DFT results

PBEsol gives ScCuSSe [C2/m] an elastic-constant Debye temperature T_D of 333.0 K.